Within binary-encounter-Bethe (BEB) theory on Hartree-Fock orbitals with an ωB97M-V threshold, gaseous CrCp(NH2) (name: amido(cyclopentadienyl)chromium) (remark: not checked against measurements) is found to have a maximum total EI cross section of 16.7 Å² and an electron energy at the peak of the ionisation cross section of 77 eV.

Within DD-RSH-CAM, the Cd_B defect in zinc-blende boron phosphide is found to have a shortest Cd–P separation, defect charge +1 of 2.28 Å, a magnitude of the Cd displacement from its lattice site for defect charge +1 of 0.08 Å, a shortest Cd–P separation, defect charge 0 of 2.28 Å and a magnitude of the Cd displacement from its lattice site for defect charge 0 of 0.08 Å.

Within HSE, a nearest-neighbor Zn_Ga–Li_Ga pair in monoclinic gallium oxide (most favourable atomic arrangement for each defect charge) (remark: the pair may not be bound; the supercell may bias an open shell's anisotropy; not checked against measurements) is found to have a sensitivity of the defect formation energy to biaxial tensile strain in the (001) plane, charge state -2, electron chemical potential at the VBM of -119 meV/% and a linear coefficient of E_f(ε) for uniaxial stress in the [100] direction, ε > 0 in tension, charge state -2, ε_F at the VBM of -32 meV/%.

Within PBEsol on HSE06 geometries, a nearest-neighbor Si_Hf–La_Hf pair in HZO (HfZrO₄) in Pc (polar orthorhombic phase, Hf and Zr in alternate (001) planes, charge 0, spin 1/2, about C1 symmetry, nucleus: Zr with 7 O at 2.05 to 2.26 Å, 2.26 Å from the atom with the most spin) (remark: a lower, rearranged state exists) is found to have a ⁹¹Zr quadrupole coupling constant C_Q of -42.1 MHz and a spin density integrated over the atom's Voronoi cell of -0.008 electrons.

A nearest-neighbor V_Si–P_Ge pair in zinc-blende SiGe (ordered alloy, total magnetic moment 0 μB for q = +1 and 1 μB for q = 0) was studied in HISS (remark: this method missed its lab check), where its donor level (1+/0) above E_v equals 0.24 eV and its donor level (1+/0) below E_c equals 1.11 eV.

Within ωB97M(2) with measured sublimation enthalpies and rev-vdW-DF2's formation energy of the solid, the reaction CoCp(CO)2(g) + 2 SiH3CH3(g) → CoSi2(s) + CpH(g) + 2 CO(g) + 3/2 H2(g) + 2 CH4(g) (remark: the same calculation in ωB97M-V missed its lab check) is found to have an enthalpy of reaction at 298 K of 0.80 eV.

Intact adsorbed 2,2,6,6-tetramethyl-3,5-heptanedione (enol) on β-Si₃N₄(0001) slab terminated by 6.0 NH₂ and 6.0 NH per square nanometer of surface (adsorbed at a surface density of 0.67 × 10¹⁴ per cm²) was studied in r²SCAN on r²SCAN+rVV10 geometries, where its adsorbate-induced vacuum level shift relative to the adsorbate-free surface equals -0.08 eV.

Within r²SCAN+rVV10, La,W-codoped polar orthorhombic ZrO₂ (Pca2₁) with 12.5% La and 6.25% W on the cation sites (cell and ions relaxed to zero stress, single Zr₂₆La₄W₂O₆₄ SQS cell) (remark: not checked against measurements) is found to have a bulk modulus K (VRH) of 176 GPa and a shear modulus (Voigt–Reuss–Hill average) of 82 GPa.